First-principles data

crystal	case	theory	remark	result
reactant complex of the gas-phase abstraction Ti(N(CH3)2)2Cl2 + CH3 → Ti(N(CH3)2)2Cl + CH3Cl	calculated as a doublet	ωB97X-D3(BJ)	-	entropy change from the isolated reactants at 298 K and 1 bar -120.9 J/(mol K); length of the additional Ti-C bond between the two reactants 3.03 Å; order of the additional titanium-carbon bond between the two reacting species from Mayer analysis 0.18; Hirshfeld partial charge summed over the first reactant's atoms -0.05 e; total spin population on the atoms of the first reactant 0.12
product complex of the gas-phase protolysis Ni(EtCp)2 + HI → Ni(EtCp)I + EtCpH	triplet; EtCpH: 1-ethylcyclopentadiene	ωB97X-D3(BJ)	-	entropy change from the isolated reactants at 298 K and 1 bar -136.3 J/(mol K); Hirshfeld partial charge summed over the first reactant's atoms 0.27 e; total spin population on the atoms of the first reactant 1.88
gas-phase Rh(CH2CHCH2)(CO)2 + SiCl(CH3)3 ligand-exchange product complex before dissociation into RhCl(CO)2 and Si(CH2CHCH2)(CH3)3	singlet state	ωB97X-D3(BJ)	-	entropy change from the isolated reactants at 298 K and 1 bar -171.2 J/(mol K); Hirshfeld partial charge summed over the first reactant's atoms 0.24 e
the product complex of the gas-phase protolysis PtF6 + HCl → PtClF5 + HF	triplet	ωB97X-D3(BJ)	-	entropy change from the isolated reactants at 298 K and 1 bar -106.6 J/(mol K); length of the additional F-H bond between the two reactants 1.49 Å; order of the additional fluorine-hydrogen bond between the two reacting species from Mayer analysis 0.14; length of the additional F-Cl bond between the two reactants 2.31 Å; order of the additional fluorine-chlorine bond between the two reacting species from Mayer analysis 0.26; Hirshfeld partial charge summed over the first reactant's atoms -0.35 e
reaction intermediate of ZrF4(g) + SiHCl3(g) → Zr(SiCl3)F3(g) + HF(g)	spin multiplicity 1, reacting bonds limited to the existing Zr-F and the new H-F	ωB97X-D3(BJ)	-	entropy change from the isolated reactants at 298 K and 1 bar -144.2 J/(mol K); length of the additional Zr-Cl bond between the two reactants 2.66 Å; order of the additional zirconium-chlorine bond between the two reacting species from Mayer analysis 0.45; Hirshfeld partial charge summed over the first reactant's atoms -0.11 e
the product complex of the gas-phase abstraction Ga(C2H5)3 + NH2 → Ga(C2H4)(C2H5)2 + NH3	doublet	ωB97X-D3(BJ)	-	entropy change from the isolated reactants at 298 K and 1 bar -135.0 J/(mol K); length of the additional Ga-N bond between the two reactants 2.16 Å; order of the additional gallium-nitrogen bond between the two reacting species from Mayer analysis 0.42; Hirshfeld partial charge summed over the first reactant's atoms -0.11 e; total spin population on the atoms of the first reactant 0.98
the product complex of the gas-phase abstraction Ti(N(CH3)2)3Cp + OH → Ti(CH3NCH2)(N(CH3)2)2Cp + H2O	doublet	ωB97X-D3(BJ)	-	entropy change from the isolated reactants at 298 K and 1 bar -130.9 J/(mol K); Hirshfeld partial charge summed over the first reactant's atoms 0.18 e; total spin population on the atoms of the first reactant 1.00
gas-phase Rh(CH2CHCH2)3 + TiCl4 ligand-exchange product complex before dissociation into Rh(CH2CHCH2)2Cl and Ti(CH2CHCH2)Cl3	singlet state	ωB97X-D3(BJ)	-	entropy change from the isolated reactants at 298 K and 1 bar -171.1 J/(mol K); length of the additional Rh-Cl bond between the two reactants 2.48 Å; order of the additional rhodium-chlorine bond between the two reacting species from Mayer analysis 0.42; Hirshfeld partial charge summed over the first reactant's atoms 0.40 e
pre-reaction complex of the gas-phase silylation CoCl2 + Si2H6 → Co(SiH3)Cl + SiH3Cl	total spin 3/2	ωB97X-D3(BJ)	-	entropy change from the isolated reactants at 298 K and 1 bar -139.1 J/(mol K); length of the additional Co-H bond between the two reactants 1.93 Å; order of the additional cobalt-hydrogen bond between the two reacting species from Mayer analysis 0.21; length of the additional Co-Si bond between the two reactants 2.75 Å; order of the additional cobalt-silicon bond between the two reacting species from Mayer analysis 0.23; Hirshfeld partial charge summed over the first reactant's atoms -0.25 e
intermediate in the gas-phase protonolysis reaction SiH2INH2 + NH3 → SiH2(NH2)2 + HI	spin multiplicity 1, reacting bonds limited to the existing H-N and the new Si-N	ωB97X-D3(BJ)	-	entropy change from the isolated reactants at 298 K and 1 bar -139.0 J/(mol K); Hirshfeld partial charge summed over the first reactant's atoms -0.33 e
the reactant complex of the gas-phase reaction MoOCl4 + SiH3OSiOSiH3 → MoO(SiCl(OSiH3)2)Cl3	singlet; second reactant: a molecular model of a twofold Si, which is a silylene; surface modeled: silica	ωB97X-D3(BJ)	-	entropy change from the isolated reactants at 298 K and 1 bar -151.8 J/(mol K); Hirshfeld partial charge summed over the first reactant's atoms -0.11 e
reactant complex of the gas-phase abstraction Ru(cymene)(chd) + CH3 → Ru(cyclo[C(CH(CH2)(CH3))CHCHC(CH3)CHCH])(chd) + CH4	doublet; chd: 1,3-cyclohexadiene, cymene: p-cymene	ωB97X-D3(BJ)	-	entropy change from the isolated reactants at 298 K and 1 bar -101.7 J/(mol K); Hirshfeld partial charge summed over the first reactant's atoms 0.00 e; total spin population on the atoms of the first reactant 0.02
the reactant complex of the gas-phase ligand exchange SiH(N(CH3)2)3 + Zn(C2H5)2 → Si(CH2CH3)(N(CH3)2)3 + ZnH(C2H5)	singlet	ωB97X-D3(BJ)	-	entropy change from the isolated reactants at 298 K and 1 bar -197.7 J/(mol K); length of the additional N-Zn bond between the two reactants 2.40 Å; order of the additional nitrogen-zinc bond between the two reacting species from Mayer analysis 0.14; Hirshfeld partial charge summed over the first reactant's atoms 0.15 e
pre-reactive complex for gas-phase ligand exchange between MoO2Cl2 and Ga(CH3)3 to form MoO2(CH3)Cl and Ga(CH3)2Cl	singlet state	ωB97X-D3(BJ)	-	entropy change from the isolated reactants at 298 K and 1 bar -158.2 J/(mol K); Hirshfeld partial charge summed over the first reactant's atoms 0.14 e
reactant complex of the gas-phase ligand exchange Ni(acac)2 + SiH2I2 → Ni(acac)I + SiH2IOC(CH3)(CHC(CH3)(O))	triplet; acac: acetylacetonate	ωB97X-D3(BJ) (ωB97X-V for some structures)	a ground state's spin is unsure	entropy change from the isolated reactants at 298 K and 1 bar -173.6 J/(mol K)
reactant complex of the gas-phase abstraction MoHCp(CO)3 + CH3 → MoCp(CO)3 + CH4	calculated as a doublet	ωB97X-D3(BJ)	-	entropy change from the isolated reactants at 298 K and 1 bar -92.5 J/(mol K); Hirshfeld partial charge summed over the first reactant's atoms -0.01 e; total spin population on the atoms of the first reactant 0.03
an intermediate of the gas-phase ligand exchange CuI + Al(CH3)2Cl → CuCl + Al(CH3)2I	singlet, with both the old and the new bonds	ωB97X-D3(BJ)	-	entropy change from the isolated reactants at 298 K and 1 bar -159.6 J/(mol K); Hirshfeld partial charge summed over the first reactant's atoms 0.19 e
pre-reactive complex for gas-phase ligand exchange between WH3Cl3 and BH3 to form WH4Cl2 and BH2Cl	singlet state	ωB97X-D3(BJ)	-	entropy change from the isolated reactants at 298 K and 1 bar -145.6 J/(mol K); length of the additional W-B bond between the two reactants 2.14 Å; order of the additional tungsten-boron bond between the two reacting species from Mayer analysis 0.65; length of the additional W-H bond between the two reactants 2.06 Å; order of the additional tungsten-hydrogen bond between the two reacting species from Mayer analysis 0.23; length of the additional H-B bond between the two reactants 1.30 Å
reactant complex of the gas-phase addition Mo((CH3)3CN)2(N(CH3)2)2 + N2H4 → Mo((CH3)3CNH)((CH3)3CN)(N(CH3)2)2(NH2NH)	singlet state	ωB97X-D3(BJ)	-	entropy change from the isolated reactants at 298 K and 1 bar -164.2 J/(mol K); Hirshfeld partial charge summed over the first reactant's atoms 0.05 e
gas-phase Ta(CH3O)5 + SiH2Cl2 ligand-exchange product complex before dissociation into Ta(CH3O)4Cl and SiH2ClOCH3	singlet state	ωB97X-D3(BJ)	-	entropy change from the isolated reactants at 298 K and 1 bar -203.6 J/(mol K); length of the additional O-Si bond between the two reactants 1.92 Å; order of the additional oxygen-silicon bond between the two reacting species from Mayer analysis 0.51; Hirshfeld partial charge summed over the first reactant's atoms 0.32 e
reactant complex of the gas-phase abstraction Rh(EtCp)(CO)2 + O → Rh(cyclo[C(CHCH3)CHCHCHCH])(CO)2 + OH	spin triplet	ωB97X-D3(BJ)	-	entropy change from the isolated reactants at 298 K and 1 bar -117.7 J/(mol K); length of the additional Rh-O bond between the two reactants 2.28 Å; order of the additional rhodium-oxygen bond between the two reacting species from Mayer analysis 0.61; Hirshfeld partial charge summed over the first reactant's atoms 0.32 e; total spin population on the atoms of the first reactant 0.64
reactant complex of the gas-phase oxidative addition Ru(cymene) + HBr → RuH(cymene)Br	triplet; cymene: p-cymene	ωB97X-D3(BJ) (ωB97X-V for some structures)	-	entropy change from the isolated reactants at 298 K and 1 bar -129.2 J/(mol K)
reactant complex of the gas-phase oxidative addition Rh(EtCp) + H2S → RhH(EtCp)(SH)	spin triplet	ωB97X-D3(BJ)	-	entropy change from the isolated reactants at 298 K and 1 bar -141.2 J/(mol K); Hirshfeld partial charge summed over the first reactant's atoms -0.13 e; total spin population on the atoms of the first reactant 1.92
reactant complex of the gas-phase ligand exchange PtH(CH3)2Cp + BH3 → PtH2(CH3)Cp + BH2CH3	singlet state	ωB97X-D3(BJ)	-	entropy change from the isolated reactants at 298 K and 1 bar -148.2 J/(mol K); length of the additional Pt-B bond between the two reactants 2.59 Å; order of the additional platinum-boron bond between the two reacting species from Mayer analysis 0.19; length of the additional H-B bond between the two reactants 1.48 Å; order of the additional hydrogen-boron bond between the two reacting species from Mayer analysis 0.31; Hirshfeld partial charge summed over the first reactant's atoms 0.34 e